Calculated properties

compound, symmetry, theory, remark, result, measured
Ir3Ge4Si3, No. 229, DFT (PBE), -, net moment 0.00 μB/atom, -
BeCl2, I213, r2SCAN meta-GGA, -, energy of formation -1.63 eV/atom, BeCl2 (phase not stated): formation enthalpy = -490.4 kJ/mol (298.15 K)
MnAs2, No. 205, r2SCAN meta-GGA, -, density 6.10 g/cm³; energy above competing phases 46 meV/atom; cohesive energy 3.24 eV/atom; states at Fermi level 0.17 per eV per atom, -
Lu3Ni2TaO9, P212121, r2SCAN+U, -, largest atomic moment 1.67 μB; magnetisation 0.00 T; lead of parallel spins over the best other order -38 meV per magnetic atom, -
lead tetraborate, No. 31, "an optimally tuned hybrid (PBE-based, with a spin-orbit correction)", -, "calculated excess of the least direct gap over the band gap, by the optimally tuned hybrid 0.61 eV", -
ordered ScMg0.5Zn0.5Si, No. 71, r2SCAN meta-GGA, -, volume 17.9 Å³/atom, -
CsSr2Nb3O10, P4/mmm, r2SCAN meta-GGA, -, net moment 0.00 μB/atom, -
mercury(I) monofluorophosphate, No. 72, r2SCAN+rVV10, -, bulk modulus 49 GPa, -
calcium carbonate, No. 19, "G₀W₀@r2SCAN, before the exciton", -, "calculated band gap by G0W0, before the exciton 8.81 eV", -
ZrLi4S4, No. 12, r2SCAN meta-GGA, the crystal is unstable, energy given off on taking up O2 5.72 eV per molecule, -
Ni5O8, No. 166, r2SCAN+U, -, largest atomic moment 1.67 μB; magnetisation 0.00 T; lead of parallel spins over the best other order -105.8 meV per magnetic atom, -
copper chromite, No. 14, PBE+U, -, energy of formation -1.87 eV/atom, "CuCr2O4 (tetragonal, I41/amd): formation enthalpy = -1293.3 kJ/mol (298 K)"
Pd2MnF6, No. 41, r2SCAN+U, -, lead of parallel spins over the best other order -71 meV per magnetic atom, -
Ba2LaAg5S6, C2/m, r2SCAN+rVV10, -, bulk modulus 59 GPa, -
AlVN2, R-3m, r2SCAN meta-GGA, -, largest atomic moment 1.30 μB; magnetisation 0.00 T; size of the spin polarisation at Fermi level 0.0 %; lead of parallel spins over the best other order -188 meV per magnetic atom, -
RbCsTe3, No. 36, r2SCAN+rVV10, -, density 4.67 g/cm³; energy above competing phases 12 meV/atom; cohesive energy 2.71 eV/atom, -